Simulation summary

Within r2SCAN+rVV10, amorphous IGTO (Sn:In:Ga = 63:21:16) (remark: a learned potential made the glass) is found to have a mass density of 6.571 g/cm³, an E-modulus of 126.758 GPa, a mean cation coordination number of 5.791, a mean bond length ⟨d⟩ of 2.069 Å and an energy of formation ΔE<sub>f</sub> of -1.792 eV/atom.

Within r2SCAN+rVV10, amorphous Te-Ge-Ga (30 at.% Ge and 7 at.% Ga, balance Te) (remark: a learned potential made the glass) is found to have a mass density of 5.405 g/cm³, an E-modulus of 24.026 GPa, an average coordination number of 2.830, a mean bond length ⟨d⟩ of 2.676 Å and an energy of formation ΔE<sub>f</sub> of -0.009 eV/atom.